Calculated properties

Within r2SCAN with semicore states, an O atom (bonded to 1 In, 1 Ga and 2 Zn at 1.95 to 2.22 Å) in amorphous indium gallium zinc oxide with an atomic ratio of In:Ga:Zn = 3:1:2 (defect-free, quenched sample 3) (remark: such values missed their lab check; a learned potential made the glass) is found to have a nuclear quadrupole coupling constant C_Q of ¹⁷O of -2.62 MHz.

A C atom (in a molecule with no bond to the surface; bonded to 2 C and 2 Co) of intact adsorbed dicobalt hexacarbonyl tert-butylacetylene on amorphous SiO2 with 4.1 OH groups/nm² (coverage 0.69 per nm²) was studied in PBEsol ΔSCF on r2SCAN+rVV10 geometries (remark: not checked against measurements; one small patch, and a learned potential made the glass; the surface is metastable, as it has a lower form), where its core-level C 1s binding-energy shift (relative to C bonded to 2 C and 2 Co in gaseous CCTBA) equals -0.65 eV.

The reaction MoO2Cl2 → MoO2Cl* + Cl* at a full inhibitor layer of acetylacetone (enol) (bound by Hacac → C5H7O2* + H*; 2.6 per nm²) on bare (001) face of TiSi2 in the C54 structure (Strukturbericht notation) (1.57 nm² cell, gas at 10 Pa) was studied in transition-state theory on rev-vdW-DF2//r2SCAN+rVV10 (remark: not checked against measurements; from a constrained structure, not a true saddle; the adsorbed precursor is ionized, so this holds only at about one per cell; the inhibitors move aside, over an unknown barrier; the slab has a lower form; the top may be a constrained point on the way into the layer; with estimated vibrations), where its Arrhenius parameter E_a for the rate constant from the adsorbed state at 400 °C equals 0.18 eV, its log10 of the rate constant from the adsorbed state in s⁻¹ at 400 °C equals 10.8 and its lg(r_f / s⁻¹) per site, reverse reaction excluded, T = 400 °C equals 3.8.

Within r2SCAN + Landauer transport, Ni at a (10-12)[1-210] STGB in hcp Ru (substituting for Ru, 5.84 solute atoms per nm²) (remark: this method missed its lab check on pure metals' clean boundaries; may not be converged) is found to have an excess specific resistance relative to the clean boundary of -0.081 fΩ m², a specific resistance of 0.463 fΩ m², an average electron reflection coefficient of 44.7 % and a Landauer conductance per unit area of 0.9646 ×10¹⁵ S/m².

Within RPBE, one ruthenium adatom on a 1×1 commensurate silver overlayer two atomic layers thick on Mo(110) (remark: not checked against measurements; the added element's arrangement is assumed) is found to have a minimum activation energy for surface diffusion by hopping of 0.303 eV and an activation energy for adatom exchange with a surface atom of 0.411 eV.

the gas-phase dissociative ionization e⁻ + AgCl(PMe3) → AgCl⁺ + PMe3 + 2 e⁻ was studied in r2SCAN-D4//ωB97X-D3(BJ) (remark: not checked against measurements), where its thermodynamic threshold (T = 0 K) equals 12.03 eV.

the gas-phase reaction AlF3(OH2) → AlF3 + H2O was studied in a collision-limit estimate on PBE0-D3(BJ) (remark: not checked against measurements), where its log10 of an upper bound on the high-pressure rate constant in s⁻¹ at 200 °C equals 3.0, its log10 of an upper bound on the high-pressure rate constant in s⁻¹ at 300 °C equals 5.3 and its log10 of an upper bound on the high-pressure rate constant in s⁻¹ at 400 °C equals 6.9.

Within LAK ΔSCF on r2SCAN geometries, a Hf atom (bonded to 6 O at 1.99 to 2.28 Å; 3.2 Å into the monoclinic HfO2(010) from the electrode's outer plane) in a stack of monoclinic HfO2(010) between Pt(111) electrodes (remark: atoms' shifts narrowly missed their lab check; one small model of the interface; the oxide's binding energies are probably too high) is found to have a Hf 4f core-level shift relative to the free HfF4 molecule (solid BE from E_F, molecular BE from E_vac) of -9.56 eV.

Within HSE06 + Boltzmann transport with a constant mean free path, AlZr2 (#140) (r2SCAN structure) (remark: the same calculation in r2SCAN missed its lab check) is found to have an ordinary low-field Hall coefficient R_H for B ∥ a at 295 K (negative for electrons) of -0.534 ×10⁻¹⁰ m³/C, a low-field ordinary Hall coefficient R_H at 295 K for B ∥ c of 3.65 ×10⁻¹⁰ m³/C and an ordinary Hall effect (OHE) coefficient averaged over orientations at 295 K (weak field, negative for electrons) of 0.859 ×10⁻¹⁰ m³/C.

the gas-phase dissociative electron attachment e⁻ + InMe2Cl → InMeCl + CH3⁻ was studied in ωB97M-V//ωB97X-D3(BJ) (remark: not checked against measurements), where its thermodynamic threshold (T = 0 K) equals 2.65 eV.

A surface O atom (bonded to 2 Zr, and to Si of the adsorbate; 0.2 Å above the adsorbate-free surface's top heavy atom) beside the adsorbed product of the step SiMe3(NMe2) → SiMe3* + NMe2* on bare monoclinic ZrO2(-111) (coverage 0.75 per nm²) was studied in PBEsol ΔSCF on r2SCAN+rVV10 geometries (remark: its lab check passed, but had no case like this; the product may have lower forms), where its binding energy E_b of the oxygen 1s level with respect to the vacuum level of the surface without adsorbates (calibrated to one measured line) equals 535.96 eV and its O 1s binding energy shift relative to the substrate peak equals 0.62 eV.

Within HSE, Nb-doped m-Hf0.5Zr0.5O2 (space group P21/c), 12.5% Nb and 3.12% charge-compensating vacancies on the cation sites (stress-free, one quasi-random Zr14Hf13Nb4O64 cell) (remark: not checked against measurements) is found to have a shortest axis of the pseudocubic unit cell of 5.120 Å, a second-longest pseudocubic lattice parameter of 5.174 Å and a max(a_pc, b_pc, c_pc) of 5.293 Å.

Within GGA-PBEsol, Ir (iridium) (#225) (in shear on (001) along [110], other stresses relaxed) is found to have a τ_true at shear strain γ = 1.4% of 3.96 GPa, a τ_true at shear strain γ = 3.5% of 9.77 GPa and a τ_true at shear strain γ = 7% of 18.7 GPa.

the substitution step from [BF2(OH)2]⁻ to [BF3(OH)]⁻ in water (HF consumed, H2O released) was studied in r2SCAN-D4/SMD//B3LYP-D4 with no outer waters (remark: not checked against measurements, and ωB97M-V/SMD's mean absolute error on binding constants is 8.1 log units), where its common logarithm of the reaction equilibrium constant at 25 °C equals 9.1.

Within scalar-relativistic MP2, a free pair of neutral scandium and indium atoms (lowest electronic state found, spin-unrestricted) (remark: unlike r2SCAN's) is found to have an excess of α over β electrons at an interatomic distance of 0.35 Å of 0.00, an excess of α over β electrons at an interatomic distance of 1.4 Å of 0.00, an excess of α over β electrons at an interatomic distance of 1.5 Å of 0.00, an excess of α over β electrons at an interatomic distance of 1.6 Å of 0.00 and an excess of α over β electrons at an interatomic distance of 1.8 Å of 0.00.

the WO(CH3)F3 + H → WOF3 + CH4 reaction with all species adsorbed on W(110) was studied in rev-vdW-DF2 (remark: this method puts whole depositions too far uphill), where its ΔE_rxn (species adsorbed separately) equals -0.20 eV.

F_O in a-Ga2O3 (at an O site originally bonded to Ga at 1.82 Å, Ga at 1.87 Å, Ga at 2.16 Å) was studied in HISS (remark: a learned potential made the glass; not checked against measurements; one site in one model), where its energy change on filling the oxygen vacancy from ½F2 (charge 0 before and +1 after, Fermi level at the conduction band edge, negative if favourable) equals -3.74 eV and its energy change on filling the oxygen vacancy from ½F2 (charge +2 before and +1 after, Fermi level at the conduction band edge, negative if favourable) equals -5.72 eV.

Within transition-state theory on r2SCAN+rVV10, one H2O molecule in organosilica glass (SiCOH) with Si:CH3 = 3:1 (model composition Si30C10O55H30) (at one cell's bottleneck, centred 1.86 Å from the nearest atom of the undisturbed glass, closest contact H to O 1.91 Å) (remark: not checked against measurements; the glass is a bond-switching model; uncertain by an order of magnitude or more; a real film may be far more permeable) is found to have a cell-specific log10 permeability (mol/(m s Pa), dilute gas, T = 200 °C) of -12.9 and a cell-specific log10 permeability (mol/(m s Pa), dilute gas, T = 400 °C) of -13.3.

Within r2SCAN + T-matrix and Boltzmann transport, a Mn dopant on a Ga site (Mn_Ga) in zinc-blende gallium arsenide (charge -1, 5 unpaired electrons, no free-carrier scattering, 1e20 defects/cm³) (remark: this method missed its lab check on dopants that give free carriers; the defect's scattering is probably a little low; leaves out scattering by the defect's spin or reorientation) is found to have a mean inverse phonon lifetime at 0.5 THz from defect-induced force-constant changes alone of 0.022 ns⁻¹, a mean inverse phonon lifetime at 1 THz from defect-induced force-constant changes alone of 0.46 ns⁻¹, a mean inverse phonon lifetime at 1.5 THz from defect-induced force-constant changes alone of 5.0 ns⁻¹, a mean inverse phonon lifetime at 2 THz from defect-induced force-constant changes alone of 42 ns⁻¹, a mean inverse phonon lifetime at 3 THz from defect-induced force-constant changes alone of 30 ns⁻¹ and a mean inverse phonon lifetime at 4 THz from defect-induced force-constant changes alone of 2.3 ns⁻¹.

Within r²SCAN, an O atom (neighbours In at 2.11 Å (which has 5 O), In at 2.23 Å (6 O), In at 2.25 Å (6 O), In at 2.33 Å (4 O); 3.52 Å from the defect) at an O vacancy (charge +1; the missing O was bonded to 3 In; nearest metals In at 2.1 Å, In at 2.3 Å, In at 2.4 Å, Ga at 3.6 Å and Zn at 3.7 Å) in a-InGaZnO4 at a low density of 5.53 g/cm³ (remark: a learned potential made the glass; this form is never the stable one in HSE06) is found to have a spin-up minus spin-down s-electron count in the atomic PAW sphere of 0.007 electrons and an on-site p spin magnetisation within the PAW radius of 0.036 electrons.

the reaction Sc(Me-amd)3(g) + 3 AlH3(N(CH3)3)(g) → Al3Sc(s) + 3 N(CH3)3(g) + 3 CH3CHNCH3(g) + 3 HCN(g) + 6 H2(g) (Me-amd: N,N'-dimethylacetamidinate) was studied in ωB97M(2) with measured sublimation enthalpies and rev-vdW-DF2's formation energy of the solid (remark: the same calculation in ωB97M-V missed its lab check), where its 298 K reaction enthalpy equals 7.53 eV.

one He atom on free-standing monolayer 1H-WSe2 with two Se vacancies, one in each face and as close as they can be (in its physisorption well) was studied in r2SCAN+rVV10, where its total magnetic moment equals 0.00 μB.

the reactant complex (RC) of the protolysis ZrF4(g) + HCOOH(g) → Zr(HCOO)F3(g) + HF(g) (singlet) was studied in ωB97M-V//ωB97X-D3(BJ) (remark: not checked against measurements), where its relative enthalpy ΔH at 298 K (isolated reactants taken as zero) equals -91.2 kJ/mol.

Within PBE0-D3(BJ)//ωB97X-D3(BJ), cleavage of the CF3–HCO bond in gas-phase CF3CHO (parent molecule: trifluoroacetaldehyde) (remark: not checked against measurements) is found to have a BDE(0 K) of 3.38 eV.

a Si dangling bond (backed by two C and one N) near the interface of nitrided SiO2 on 4H-SiC(11-20) (0.6 Å into the 4H-SiC from interface 1, total charge 0, reaction: Si• + NH3 → Si-NH2 + H) was studied in HSE (remark: one path at one site in one model; the bonds that change differ from those named; not checked against measurements), where its E_TS − E_IS equals 1.37 eV, its reverse energy barrier equals 0.25 eV and its total-energy change from initial to final state equals 1.12 eV.

the gas-phase dissociative ionization e⁻ + MoSCl3 → MoSCl2⁺ + Cl + 2 e⁻ was studied in B2GP-PLYP-D3(BJ)//ωB97X-D3(BJ) (remark: not checked against measurements; spin-contaminated), where its thermodynamic threshold (T = 0 K) equals 12.24 eV.

CCC on Al/Ir-terminated IrAl(110) was studied in rev-vdW-DF2, where its minimum bond length from adsorbed-species carbon to surface iridium equals 1.86 Å and its d_C–C of the adsorbed species equals 1.33 Å.

Within LAK + Boltzmann transport with a constant relaxation time, YRhGa (Pnma) (r2SCAN structure, axes b < a < c) (remark: the same calculation in r2SCAN missed its lab check on Hall coefficients for a constant mean free path; so anisotropic that a polycrystal's value can lie far from the mean) is found to have an ordinary low-field Hall coefficient R_H for B ∥ a at 295 K (negative for electrons) of 4.94 ×10⁻¹⁰ m³/C, a normal Hall coefficient at 295 K (low field along b, negative for n-type conduction) of -9.32 ×10⁻¹⁰ m³/C, a low-field ordinary Hall coefficient R_H at 295 K for B ∥ c of 3.46 ×10⁻¹⁰ m³/C and an ordinary Hall effect (OHE) coefficient averaged over orientations at 295 K (weak field, negative for electrons) of -0.308 ×10⁻¹⁰ m³/C.

regular O site near the interface between amorphous InGaZn4O7 and amorphous HfO2 on top of it (1.0 Å into the amorphous HfO2 from interface 1, total charge +1, reaction: O-H → H on another O, sought towards the channel's middle) was studied in HISS + transition-state theory with a kT/h prefactor (remark: one path at one site in one model; not checked against measurements), where its log10(k_forward [s⁻¹]), ZPE included, at 125 °C equals 10.1, its log10(k_forward [s⁻¹]), ZPE included, at 400 °C equals 11.5, its log10(k_reverse [s⁻¹]) at 125 °C, incl. ZPE equals 9.2 and its log10(k_reverse [s⁻¹]) at 400 °C, incl. ZPE equals 10.9.

the loss of F⁻ from BiOF on gas-phase electron attachment to leave neutral BiO was studied in CCSD(T)//ωB97X-D3(BJ) (remark: not checked against measurements), where its thermodynamic threshold (T = 0 K) equals 0.60 eV.

(001)-oriented polar orthorhombic Hf0.5Zr0.5O2 (space group Pca2_1) between short-circuited (110)-oriented molybdenum electrodes (8 cation planes thick, ordered alloy, bcc Mo strained to fit the film, abrupt single-domain model, polarization counted from cubic fluorite, with 1/2 O added for each outermost cation at its top interface) was studied in TASK on r2SCAN+rVV10 geometries (remark: not checked against measurements; such voltages were far off in lab checks, mostly with the wrong sign), where its built-in voltage V_bi (top minus bottom electron barrier, D = 0) equals -0.03 V.

Within HSE06+rVV10 on r2SCAN+rVV10 geometries, one Nb atom on free-standing monolayer 1H-MoS2 with a 21.8° tilt boundary of pentagons and heptagons, with S-S bonds (where it lands, in a periodic sheet of 120 atoms) (remark: the cell has a second, opposite boundary) is found to have a HOMO level, with the atom-side vacuum level as zero of -6.00 eV and a lowest unoccupied molecular orbital (LUMO) energy with respect to the vacuum on the atom's side of the sheet of -5.45 eV.